DFT results

HSE06 predicts that a Si-for-As substitution in As2 Mg1 Pd7 Te2 (I4/mmm, No. 139) (on 1 of 4 sublattice sites) has a substitution energy of 0.10 eV.